First-principles data

We ran r2SCAN+rVV10 on a CuAu(101)/Ca-terminated CaTiO$_{3}$(010) (orthorhombic perovskite structure) stack and found that its equilibrium interfacial distance d$_{0}$ is 2.57 Å.
When Zn0.375Cd0.625Se/Hg0.25Zn0.25Mg0.5Se on InP(001) is calculated with HSE06 + SOC, the conduction band step from Zn$_{0.375}$Cd$_{0.625}$Se to Hg$_{0.25}$Zn$_{0.25}$Mg$_{0.5}$Se is 0.170 eV, the valence band step from Hg$_{0.25}$Zn$_{0.25}$Mg$_{0.5}$Se to Zn$_{0.375}$Cd$_{0.625}$Se is 0.187 eV, the theoretical E$_{g}$(Zn$_{0.375}$Cd$_{0.625}$Se) is 1.62 eV and the theoretical E$_{g}$(Hg$_{0.25}$Zn$_{0.25}$Mg$_{0.5}$Se) is 1.98 eV.